compound  symmetry  system  method  volume per atom [Å3/atom]
rhombohedral Tl2BaAs2  R-3m, #166  -  r2SCAN  32.1
trigonal AlGa2P2As  P-3m1, #164  at 4.5 GPa  HSE06  16.5
Rb2HgBr3Cl  Cm  -  PBEsol  34.2
hexagonal AlAuZr  P-6m2, #187  -  rev-vdW-DF2  18.4
tetragonal ZnZr2Mg  P4/mmm, #123  -  PBEsol  19.3
tetragonal GaRu2P  P4/mmm, #123  -  rev-vdW-DF2  13.0
rhombohedral GaInSc2N4  R3m, #160  +0.8% uniaxial strain along [0001]  PET-OMAD-S (machine-learned potential)  11.1
orthorhombic Ga2InAuLa  Imm2, #44  -  PET-OMAD-S (machine-learned potential)  21.6